Relaxed structures from a DFT study of SnO2 (P42/mnm); rutile-type structure, in shear on (001) along [010]

They can include metastable forms, forms that only their symmetry keeps from distorting, and reference structures, such as a clean host or a free molecule. Many lattices were held, and may come from another functional.

The crystal (SnO2), relaxed in r2SCAN with its shear strain held at 1.4% and its other strains free:
{"group": "P2_1/c", "cell": {"a": 3.203, "b": 4.763, "c": 5.701, "beta": 123.37}, "sites": [["O", "4e", 0.3077, 0.194, 0.8059], ["Sn", "2a", 0, 0, 0]]}

The crystal (SnO2), relaxed in r2SCAN with its shear strain held at 3.5% and its other strains free:
{"group": "P2_1/c", "cell": {"a": 3.204, "b": 4.766, "c": 5.644, "beta": 122.56}, "sites": [["O", "4e", 0.3096, 0.1935, 0.8052], ["Sn", "2a", 0, 0, 0]]}

The crystal (SnO2), relaxed in r2SCAN with its shear strain held at 7% and its other strains free:
{"group": "P2_1/c", "cell": {"a": 3.207, "b": 4.784, "c": 5.539, "beta": 121.27}, "sites": [["O", "4e", 0.3107, 0.1905, 0.8018], ["Sn", "2a", 0, 0, 0]]}

The crystal (SnO2), relaxed in r2SCAN with its shear strain held at 10.5% and its other strains free:
{"group": "P2_1/c", "cell": {"a": 3.214, "b": 4.809, "c": 5.429, "beta": 120.06}, "sites": [["O", "4e", 0.3096, 0.1849, 0.7954], ["Sn", "2a", 0, 0, 0]]}

The crystal (SnO2), relaxed in r2SCAN with its shear strain held at 14% and its other strains free:
{"group": "P2_1/c", "cell": {"a": 3.223, "b": 4.834, "c": 5.316, "beta": 118.9}, "sites": [["O", "4e", 0.3076, 0.178, 0.7875], ["Sn", "2a", 0, 0, 0]]}

The crystal (SnO2), relaxed in r2SCAN with its shear strain held at 17.5% and its other strains free:
{"group": "P2_1/c", "cell": {"a": 3.232, "b": 4.866, "c": 5.195, "beta": 117.79}, "sites": [["O", "4e", 0.3054, 0.1706, 0.7784], ["Sn", "2a", 0, 0, 0]]}

The crystal (SnO2), relaxed in r2SCAN with its shear strain held at 21% and its other strains free:
{"group": "P2_1/c", "cell": {"a": 3.239, "b": 4.907, "c": 5.066, "beta": 116.73}, "sites": [["O", "4e", 0.3038, 0.1636, 0.7687], ["Sn", "2a", 0, 0, 0]]}

The crystal (SnO2), relaxed in r2SCAN with its shear strain held at 24.5% and its other strains free:
{"group": "P2_1/c", "cell": {"a": 3.247, "b": 4.95, "c": 4.933, "beta": 115.72}, "sites": [["O", "4e", 0.3031, 0.157, 0.759], ["Sn", "2a", 0, 0, 0]]}

The crystal (SnO2), relaxed in r2SCAN with its shear strain held at 28% and its other strains free:
{"group": "P2_1/c", "cell": {"a": 3.257, "b": 4.997, "c": 4.798, "beta": 114.77}, "sites": [["O", "4e", 0.1964, 0.6513, 0.7501], ["Sn", "2b", 0.5, 0, 0]]}

The crystal (SnO2), relaxed in r2SCAN with its shear strain held at 31.5% and its other strains free:
{"group": "P2_1/c", "cell": {"a": 3.269, "b": 5.058, "c": 4.654, "beta": 113.95}, "sites": [["O", "4e", 0.1948, 0.6463, 0.2592], ["Sn", "2d", 0.5, 0, 0.5]]}

The crystal (SnO2), relaxed in r2SCAN with its shear strain held at 35.88% and its other strains free:
{"group": "P2_1/c", "cell": {"a": 3.27, "b": 5.288, "c": 4.349, "beta": 114.19}, "sites": [["O", "4e", 0.1901, 0.6387, 0.7771], ["Sn", "2b", 0.5, 0, 0]]}

The crystal (SnO2), relaxed in r2SCAN with its shear strain held at 35% and its other strains free:
{"group": "P2_1/c", "cell": {"a": 3.274, "b": 5.202, "c": 4.441, "beta": 113.83}, "sites": [["O", "4e", 0.1919, 0.6405, 0.7719], ["Sn", "2b", 0.5, 0, 0]]}

The crystal (SnO2), relaxed in PBEsol with its shear strain held at 1.4% and its other strains free:
{"group": "P2_1/c", "cell": {"a": 3.211, "b": 4.769, "c": 5.712, "beta": 123.4}, "sites": [["O", "4e", 0.308, 0.1937, 0.8062], ["Sn", "2a", 0, 0, 0]]}

The crystal (SnO2), relaxed in PBEsol with its shear strain held at 3.5% and its other strains free:
{"group": "P2_1/c", "cell": {"a": 3.213, "b": 4.775, "c": 5.653, "beta": 122.61}, "sites": [["O", "4e", 0.3095, 0.1925, 0.805], ["Sn", "2a", 0, 0, 0]]}

The crystal (SnO2), relaxed in PBEsol with its shear strain held at 7% and its other strains free:
{"group": "P2_1/c", "cell": {"a": 3.216, "b": 4.791, "c": 5.548, "beta": 121.32}, "sites": [["O", "4e", 0.3099, 0.1885, 0.8005], ["Sn", "2a", 0, 0, 0]]}

The crystal (SnO2), relaxed in PBEsol with its shear strain held at 10.5% and its other strains free:
{"group": "P2_1/c", "cell": {"a": 3.222, "b": 4.818, "c": 5.435, "beta": 120.11}, "sites": [["O", "4e", 0.3084, 0.1822, 0.7934], ["Sn", "2a", 0, 0, 0]]}

The crystal (SnO2), relaxed in PBEsol with its shear strain held at 14% and its other strains free:
{"group": "P2_1/c", "cell": {"a": 3.228, "b": 4.85, "c": 5.315, "beta": 118.96}, "sites": [["O", "4e", 0.3061, 0.1747, 0.7845], ["Sn", "2a", 0, 0, 0]]}

The crystal (SnO2), relaxed in PBEsol with its shear strain held at 17.5% and its other strains free:
{"group": "P2_1/c", "cell": {"a": 3.234, "b": 4.885, "c": 5.189, "beta": 117.86}, "sites": [["O", "4e", 0.3042, 0.1673, 0.775], ["Sn", "2a", 0, 0, 0]]}

The crystal (SnO2), relaxed in PBEsol with its shear strain held at 21% and its other strains free:
{"group": "P2_1/c", "cell": {"a": 3.241, "b": 4.921, "c": 5.061, "beta": 116.78}, "sites": [["O", "4e", 0.3031, 0.1605, 0.7655], ["Sn", "2a", 0, 0, 0]]}

The crystal (SnO2), relaxed in PBEsol with its shear strain held at 24.5% and its other strains free:
{"group": "P2_1/c", "cell": {"a": 3.249, "b": 4.964, "c": 4.928, "beta": 115.74}, "sites": [["O", "4e", 0.3033, 0.1545, 0.7563], ["Sn", "2a", 0, 0, 0]]}

The crystal (SnO2), relaxed in PBEsol with its shear strain held at 28% and its other strains free:
{"group": "P2_1/c", "cell": {"a": 3.256, "b": 5.02, "c": 4.784, "beta": 114.83}, "sites": [["O", "4e", 0.3044, 0.149, 0.7467], ["Sn", "2a", 0, 0, 0]]}

The crystal (SnO2), relaxed in PBEsol with its shear strain held at 31.5% and its other strains free:
{"group": "P2_1/c", "cell": {"a": 3.265, "b": 5.096, "c": 4.625, "beta": 114.12}, "sites": [["O", "4e", 0.3063, 0.1439, 0.7365], ["Sn", "2a", 0, 0, 0]]}

The crystal (SnO2), relaxed in PBEsol with its shear strain held at 35% and its other strains free:
{"group": "P2_1/c", "cell": {"a": 3.27, "b": 5.291, "c": 4.369, "beta": 114.56}, "sites": [["O", "4e", 0.3094, 0.1384, 0.7216], ["Sn", "2a", 0, 0, 0]]}

The crystal (SnO2), relaxed in PBEsol with its shear strain held at 33.25% and its other strains free:
{"group": "P2_1/c", "cell": {"a": 3.267, "b": 5.165, "c": 4.518, "beta": 114.04}, "sites": [["O", "4e", 0.3075, 0.1412, 0.2299], ["Sn", "2c", 0, 0, 0.5]]}

The crystal (SnO2), relaxed in RPBE with the lattice free:
{"group": "P4_2/mnm", "cell": {"a": 4.876, "c": 3.251}, "sites": [["O", "4f", 0.193, 0.807, 0.5], ["Sn", "2a", 0, 0, 0]]}

The crystal (SnO2), relaxed in RPBE with its shear strain held at 1.4% and its other strains free:
{"group": "P2_1/c", "cell": {"a": 3.251, "b": 4.876, "c": 5.822, "beta": 123.14}, "sites": [["O", "4e", 0.3084, 0.193, 0.8069], ["Sn", "2a", 0, 0, 0]]}

The crystal (SnO2), relaxed in RPBE with its shear strain held at 3.5% and its other strains free:
{"group": "P2_1/c", "cell": {"a": 3.253, "b": 4.879, "c": 5.764, "beta": 122.32}, "sites": [["O", "4e", 0.3102, 0.1927, 0.8065], ["Sn", "2a", 0, 0, 0]]}

The crystal (SnO2), relaxed in RPBE with its shear strain held at 7% and its other strains free:
{"group": "P2_1/c", "cell": {"a": 3.257, "b": 4.894, "c": 5.661, "beta": 121.02}, "sites": [["O", "4e", 0.3104, 0.1892, 0.8027], ["Sn", "2a", 0, 0, 0]]}

The crystal (SnO2), relaxed in RPBE with its shear strain held at 10.5% and its other strains free:
{"group": "P2_1/c", "cell": {"a": 3.265, "b": 4.914, "c": 5.557, "beta": 119.76}, "sites": [["O", "4e", 0.1904, 0.6849, 0.7023], ["Sn", "2b", 0.5, 0, 0]]}

The crystal (SnO2), relaxed in RPBE with its shear strain held at 14% and its other strains free:
{"group": "P2_1/c", "cell": {"a": 3.275, "b": 4.942, "c": 5.445, "beta": 118.57}, "sites": [["O", "4e", 0.3077, 0.179, 0.7906], ["Sn", "2a", 0, 0, 0]]}

The crystal (SnO2), relaxed in RPBE with its shear strain held at 17.5% and its other strains free:
{"group": "P2_1/c", "cell": {"a": 3.286, "b": 4.975, "c": 5.328, "beta": 117.44}, "sites": [["O", "4e", 0.3053, 0.1725, 0.7824], ["Sn", "2a", 0, 0, 0]]}

The crystal (SnO2), relaxed in RPBE with its shear strain held at 21% and its other strains free:
{"group": "P2_1/c", "cell": {"a": 3.3, "b": 5.008, "c": 5.21, "beta": 116.35}, "sites": [["O", "4e", 0.3031, 0.1661, 0.7738], ["Sn", "2a", 0, 0, 0]]}

The crystal (SnO2), relaxed in RPBE with its shear strain held at 24.5% and its other strains free:
{"group": "P2_1/c", "cell": {"a": 3.315, "b": 5.043, "c": 5.09, "beta": 115.32}, "sites": [["O", "4e", 0.3011, 0.1598, 0.7649], ["Sn", "2a", 0, 0, 0]]}

The crystal (SnO2), relaxed in RPBE with its shear strain held at 28% and its other strains free:
{"group": "P2_1/c", "cell": {"a": 3.334, "b": 5.078, "c": 4.973, "beta": 114.31}, "sites": [["O", "4e", 0.1996, 0.655, 0.7429], ["Sn", "2b", 0.5, 0, 0]]}

The crystal (SnO2), relaxed in RPBE with its shear strain held at 31.5% and its other strains free:
{"group": "P2_1/c", "cell": {"a": 3.355, "b": 5.128, "c": 4.846, "beta": 113.48}, "sites": [["O", "4e", 0.2992, 0.1498, 0.7486], ["Sn", "2a", 0, 0, 0]]}

The crystal (SnO2), relaxed in RPBE with its shear strain held at 35% and its other strains free:
{"group": "P2_1/c", "cell": {"a": 3.38, "b": 5.19, "c": 4.711, "beta": 112.83}, "sites": [["O", "4e", 0.2983, 0.1451, 0.7398], ["Sn", "2a", 0, 0, 0]]}

The crystal (SnO2), relaxed in RPBE with its shear strain held at 38.5% and its other strains free:
{"group": "P2_1/c", "cell": {"a": 3.37, "b": 5.419, "c": 4.439, "beta": 113.03}, "sites": [["O", "4e", 0.3036, 0.1385, 0.7248], ["Sn", "2a", 0, 0, 0]]}

The crystal (SnO2), relaxed in RPBE with its shear strain held at 36.75% and its other strains free:
{"group": "P2_1/c", "cell": {"a": 3.385, "b": 5.255, "c": 4.614, "beta": 112.68}, "sites": [["O", "4e", 0.2994, 0.1425, 0.2343], ["Sn", "2c", 0, 0, 0.5]]}
